formula & space group & theory & remark & theoretical bandgap [eV] \\
\hline
Er$_{4}$Hf$_{3}$O$_{12}$ & P-1 & HSE06 & 4f levels left out & 6.25 \\
RbGeI3 & P212121 & HSE06 & - & 2.80 \\
NaCaSbF$_{6}$ & P3 & r2SCAN & - & 4.99 \\
LiSr$_{2}$CuSb$_{2}$ & P-6m2 & HSE06 & - & 0.90 \\